First-principles data

Within LDA, Cs2KHfOF5 in I4mm is found to have a volume of 18.2 A^3/atom.